First-principles data

formula & space group & case & method & result \\
\hline
ZnNbF6 & P312 & +0.8% biaxial strain in the (0001) plane & r2SCAN & density of states within about 0.2 eV of the Fermi level 1.597 states/eV per atom; energy relative to the unstrained cell 0.486 meV/atom; mean in-plane stress, positive in tension 0.543 GPa \\
Zr2Cu4ZnAl & P-3m1 & on the lattice of Zr2Ni4ZnAl & r2SCAN & density of states within about 0.2 eV of the Fermi level 0.440 states/eV per atom \\